Simulation summary

| compound | system | method | remark | result |
|---|---|---|---|---|
| wurtzite AlN co-doped with Be (16.7% of cation sites) and Ge (16.7% of cation sites) | zero pressure, one Al$_{32}$Be$_{8}$Ge$_{8}$N$_{48}$ SQS, single-domain state | DFT-PBEsol | not checked against measurements | elastic stiffness C$_{11}$ 368 GPa; elastic stiffness C$_{12}$ 124 GPa; elastic stiffness C$_{13}$ 98 GPa; elastic stiffness C$_{33}$ 362 GPa; elastic stiffness C$_{44}$ 108 GPa |
| polar Pca2₁ ZrO$_{2}$ with cation-site Ta and anion-site N fractions of 12.5% and 6.25% respectively | cell and ions relaxed to zero stress, single Zr$_{28}$Ta$_{4}$O$_{60}$N$_{4}$ SQS cell, single-domain state, 1 along the long axis, 3 along P measured from the fluorite phase | DFT-r2SCAN | not checked against measurements | elastic stiffness C$_{11}$ 352 GPa; elastic stiffness C$_{22}$ 397 GPa; elastic stiffness C$_{33}$ 398 GPa; elastic stiffness C$_{23}$ 132 GPa; elastic stiffness C$_{13}$ 102 GPa; elastic stiffness C$_{12}$ 130 GPa |